crystal	symmetry	case	functional	remark	result
rutile TiO2 codoped with 2 La_Ti and 1 W_Ti per 16 f.u.	-	lowest-energy configuration found, relaxed to zero stress, space group P1, parent rutile axes with a ≤ b	DFT (LDA)	not checked against measurements; the rutile cell is partly reconstructed; the rutile cell can't hold a distortion that may lower it	a-axis lattice constant 4.707 Å; lattice parameter b 4.709 Å; unit cell parameter c 3.079 Å; Vf.u. 33.91 Å³; largest departure of a unit-cell angle from 90° 4.8 deg
amorphous Si2N2O with NH2, OH and NH surface densities of 1.7, 3.4 and 3.4 nm⁻², respectively	-	etch step (*NH)(*O)SiF2 + HF(g) + H2O(g) → (*NH)SiF3 + *OH + H2O(g) (HF breaking the Si-O back bond, with H2O as the proton's relay; once the site has reacted with 1 HF), Si with initial-state bonds to F at 1.58 and 1.60 Å, to O at 1.62 Å and to N at 1.68 Å, 1.62 Å bond cleaving, in a 1.18 nm² cell	r2SCAN+rVV10	one patch of a glass that a learned potential made; one site of one small amorphous model; the saddle covers only a later part of the step; the surface is metastable, as it has a lower form	calculated electronic gap of the thin slab model at the TS geometry, counting surface states 4.30 eV
anatase TiO2(001) hydroxylated to 4.7 terminal OH groups/nm²	-	surface Ti atom (bonded to 5 O, and to Cl of the adsorbate; 1.6 Å below the adsorbate-free surface's top heavy atom; one of 3 alike) beside intact adsorbed HfCl4, surface coverage 0.78 nm⁻²	r2SCAN on r2SCAN+rVV10 geometries	the real surface's full reconstruction is left out	ground-state partial charge on Ti from Bader analysis 2.31 e; atoms-in-molecules (AIM) charge on Ti with the core vacancy present and its charge counted 2.10 e; initial-state Ti 2p3/2 CLS range over like atoms (max − min) 0.37 eV
Ge(100)-(2×1) slab with one OH at the same end of every dimer in a row and one H at the opposite end	-	C atom (in C2H6In; bonded to 3 H and In; one of 2 alike) of the adsorbed product of the step O-H* + InMe3 → O-InMe2* + CH4, surface coverage 0.78 nm⁻²	PBEsol ΔSCF on r2SCAN+rVV10 geometries	not checked against measurements; the product may have lower forms	C 1s XPS chemical shift vs. gas-phase In(CH3)3 (C bonded to 3 H and In) -0.98 eV
low quartz (SiO2)	-	Hf_Si–O_i, charge +2, spin 1, about C1 symmetry, nucleus: O with 2 Si at 1.61 to 1.62 Å, 2.57 Å from the atom with the most spin	DD-PBE0 on HSE06 geometries	-	¹⁷O isotropic hyperfine coupling constant -2.02 MHz; axial component of the ¹⁷O hyperfine tensor, (A∥ − A_iso)/2 -1.28 MHz; ¹⁷O quadrupolar coupling constant CQ -5.44 MHz; ∫(ρ↑ − ρ↓) dV over the atom's Voronoi cell 0.009 electrons
ZnF2(110) with an extra ZnF2 formula unit	-	reaction Zn(HCOO)2* → Zn(HCOO)2(g) at the added Zn atom (originally bonded to 5 F), surface unit cell of 1.65 nm²	ωB97M-V//r2SCAN+rVV10	not checked against measurements	E_des(etch product) 3.03 eV
polar orthorhombic Hf0.5Zr0.5O2 (space group Pca2_1) with 6.25% of the cations replaced by Ca and 12.5% by Ta	-	cell relaxed to zero stress, single Hf13Zr13Ta4Ca2O64 SQS, all units switched together through Pbcm, oxygen penetrating the cation planes	DFT-PBEsol	the same calculation in r2SCAN+rVV10 missed its lab check; real films switch at far lower fields	homogeneous-switching coercive field from the path's steepest slope, forward 17.8 MV/cm; Ec,int from the path's maximum slope, backward direction 21.2 MV/cm
surface reaction Rh(cyclo[CCHCHCHCH])(cod)(ads) → Rh(cod)(ads) + cyclo[CCHCHCHCH](ads) on Rh(100)	-	cod: 1,5-cyclooctadiene	r2SCAN+rVV10//rev-vdW-DF2	the same calculation in rev-vdW-DF2 missed its lab check; an adsorbate's ring lies on the surface, and has nearly left its metal	activation energy (Ea) relative to the adsorbed reactant state 0.69 eV
Nb	Im-3m	cleavage fracture on (211) planes, cleaved with a step, in-plane cell dimensions 2.86 × 9.34 Å	DFT-r2SCAN	not checked against measurements; r2SCAN probably overstates the clean faces' magnetism	relaxed work of separation W_sep for the lowest-energy structure found with r2SCAN (both surfaces combined) 4.88 J/m^2
Ti2CN	I41/amd	vacancy-mediated migration of tantalum, atomically ordered alloy, impurity substituting for titanium and paired with a vacant titanium site	PBEsol on r2SCAN geometries	not checked against measurements	binding energy of the solute–vacancy pair (positive values mean binding) 0.25 eV
perovskite BaZrO3 with 1 W for Zr and 1 Ba vacancy in 8 formula units	-	lowest arrangement found, stress-free, space group R3m, pseudocubic axes a ≤ b ≤ c, single domain at 0 K and fixed strain	DFT (LDA)	the same calculation in r2SCAN+rVV10 missed its lab check	orientationally averaged static dielectric constant 44.1; static dielectric constant along a 44.1; static relative permittivity along the b axis 44.1; εc(0) 44.1
A-type La2O3	-	Co_La defect, total magnetic moment 4 μB for q = 0 and 3 μB for q = -1	DFT-r2SCAN	the host also self-traps holes; such barriers missed their lab check, and real ones can be far lower	Marcus hole-capture barrier, q = -1 0.12 eV
In2O3 (Ia-3) doped with chlorine to 4.8×10²⁰ cm⁻³ (1.04% of the oxygen sites)	-	without spin-orbit coupling, periodic arrangement of neutral dopant atoms, undoped bulk r2SCAN cell dimensions	DFT-r2SCAN	not checked against measurements	EF − EC (undoped host with the same number of electrons in jellium) 0.846 eV
amorphous indium gallium zinc oxide with an atomic ratio of In:Ga:Zn = 1:4:1	-	O atom (bonded to 2 In, 1 Ga and 1 Zn; 3.31 Å from the defect) at an O vacancy (charge +2; the missing O was bonded to 2 Ga and 1 Zn; nearest metals Ga at 1.9 Å, Zn at 2.1 Å, Ga at 2.6 Å, Ga at 3.4 Å and Ga at 3.4 Å)	HSE06 on r2SCAN geometries	such values missed their lab check; a learned potential made the glass; includes a lasting rearrangement of the glass	electric quadrupole coupling constant C_Q of the O-17 nucleus 4.91 MHz
monoclinic HfO2	P21/c	As_O defect, Wyckoff position 4e, coordinated by 3 Hf and 1 O at an average distance of 2.19 Å	DFT-r2SCAN	-	number of unpaired electrons (q = -3) 0.0
amorphous indium gallium zinc oxide with an atomic ratio of In:Ga:Zn = 5:1:6	-	H atom (neighbours In at 1.87 Å (which has 5 O), In at 2.08 Å (6 O); nearest O at 2.58 and 2.59 Å) at interstitial H (charge -1; as H on metal; nearest metals In at 1.9 Å, In at 2.1 Å, Zn at 2.7 Å, Zn at 2.9 Å and In at 3.1 Å)	LAK on r2SCAN geometries	such values missed their lab check, which had only other elements; a learned potential made the glass; usually not the lowest form at this charge	nuclear quadrupole coupling constant C_Q of ²H 0.055 MHz; electric-field-gradient (EFG) asymmetry η 0.08
amorphous InGaZnO4 with 6.9 OH per nm²	-	Ta atom (in C8H19N2Ta; bonded to 2 N, and to 3 O of the surface) of the adsorbed product of the step O-H* + O-Ta(NtBu)(NEt2)2* → (O)2Ta(NtBu)(NEt2)* + HNEt2 (earlier: Ta(NtBu)(NEt2)3 binds at O-H and loses NEt2 as HNEt2), coverage 0.86 per nm²	HSE06 ΔSCF on r2SCAN+rVV10 geometries	not checked against measurements; one small patch, and a learned potential made the glass; the surface is metastable, as it has a lower form; the product may have lower forms; less sure for a transition metal in a compound	core-level Ta 4f7/2 binding-energy shift (relative to Ta bonded to 4 N in gaseous Ta(NtBu)(NEt2)3) -0.01 eV
oxygen vacancy (V_O) in amorphous indium gallium oxide with In:Ga = 1:2	-	mean of the values at the individual sites	HISS + transition-state theory with r2SCAN prefactors	a learned potential made the glass; not checked against measurements; in r2SCAN it would probably ionise first at most sites; a larger cell would probably lower r2SCAN's barrier at most sites	log10 rate constant (s⁻¹) at 100 °C for the lowest-barrier vacancy migration step, q = 0 -13.2; log10 rate constant (s⁻¹) at 250 °C for the lowest-barrier vacancy migration step, q = 0 -5.6; log10 rate constant (s⁻¹) at 400 °C for the lowest-barrier vacancy migration step, q = 0 -1.3
Si(001)-(2×1) surface terminated with hydrogen except at the reaction site	-	band of the umbrella of GeH3 bonded to Ge (one mode per cell) at the reacting site after the step Ge2H6(g) → Ge2H5* + H* (at the two atoms of one dimer (bare Ge and bare Ge)), 2.4 nm² supercell	DFT-PBEsol	not checked against measurements; the product may have lower forms; rough, from few k-points	in-plane infrared intensity Ix + Iy per cell 280 km/mol
amorphous indium gallium zinc oxide with an atomic ratio of In:Ga:Zn = 2:1:2	-	O atom (bonded to 3 In and 1 Zn; 2.53 Å from the defect) at an O vacancy with one H 2.1 Å away (charge -1; as H on metal; the missing O was bonded to 3 In and 1 Zn; the metals nearest to the vacant site are Zn at 1.7 Å, In at 1.7 Å, In at 2.1 Å, In at 2.6 Å and Zn at 3.6 Å)	DFT-r2SCAN	not checked against measurements; a learned potential made the glass; it may ionize in a larger cell; metals trap two of the electrons, and in HSE06 such forms are almost never as stable as charge +1; without the cell's charged background, about 0.2 eV higher per unit of positive charge; with the core hole its sign may differ	initial-state contribution to the O 1s binding energy shift from the average over O atoms in the defect-free film -0.19 eV; O 1s BE shift (initial state only, same atom, defective minus pristine) -0.27 eV
N-decorated V_O near the interface between SiO2 and GaN(1-100)	-	d_int = 0.7 Å (in a-SiO2, from interface #1)	DFT-HSE06	one site in one model; includes a wider rearrangement of the stack; not checked against measurements	nitrogen binding energy (positive when bound, relative to the free atom) for a charge-conserving reaction at q = 0 4.38 eV; energy gain on capture of a neutral N atom from vacuum (Fermi level at the centre of the GaN gap, positive if exothermic) 4.38 eV; BE w.r.t. free N atom (positive = bound, EF at GaN CB edge) 5.96 eV
Al	Fm-3m	Ti on Al's site at the 1/2⟨110⟩ 60° dislocation, Burgers vector 1/2⟨110⟩, line along ⟨110⟩, glide plane (111), one defect per 8.5 Å of line	RPBE on PBEsol geometries	the same calculation in r2SCAN missed its lab check; only the best place tried, as it's hardly bound or is repelled	defect–dislocation binding energy, positive for attraction -0.01 eV
EtCpH adsorbed on Al-terminated NiAl(100)	-	EtCpH: 1-ethylcyclopentadiene	rev-vdW-DF2	-	ZPE change on adsorption -0.03 eV; net Bader charge of the adsorbate -2.57 e; work function shift on adsorption at 1 adsorbate per 1.0 nm² 0.05 eV; wavenumber of the stiffest harmonic adsorbate mode 3005 cm^-1
a-GaZnO (Ga:Zn = 5:1)	-	Ga atom (bonded to 5 O; 3.51 Å from the defect) at interstitial H (charge -1; as a hydroxyl; nearest metals Zn at 2.5 Å, Ga at 2.5 Å, Ga at 2.6 Å, Ga at 2.6 Å and Ga at 2.8 Å)	DFT-r2SCAN	such values missed their lab check; a learned potential made the glass; metals trap two of the electrons	C_Q (e²qQ/h) of ⁷¹Ga 17.5 MHz; electric-field-gradient (EFG) asymmetry η 0.12